Formula & Case & Functional & Remark & Result \\
\hline
otherwise clean Si(001)-2×1 & reaction AlCl2* → AlCl* + Cl* (decomposition of an adsorbed fragment; the group's Cl moves to a surface Si atom that is three or more bonds from its site) at neighbouring atoms of two dimers in one row (Si-AlCl2 and Si-Cl), 2.36 nm² cell & r2SCAN+rVV10 & the surface rearranged as it relaxed; so low a frequency is only rough & lower bound on the magnitude of the unstable-mode frequency at the transition state 67 cm^-1 \\
α-cristobalite SiO2(101) with 4.9 Si-CH3 per nm² & etch step (*O)3Si(CH3) + HF(g) + HF(g) → (*O)3SiF + CH4(g) + HF(g) (HF replacing CH3, with a second HF as the proton's relay), 1.63 nm² cell & r2SCAN+rVV10 & - & lower bound on the wavenumber of the unstable (imaginary) mode at the TS 1045 cm^-1 \\
pristine bixbyite Y$_2$O$_3$(111) & etch step *Y + *OH + HCl(g) → *Y-Cl + H2O(g) (HCl turning OH into H2O; once the site has reacted with 1 HCl), 1.94 nm² surface cell & r2SCAN+rVV10 & so low a frequency is only rough & lower bound on the wavenumber of the unstable (imaginary) mode at the TS 114 cm^-1 \\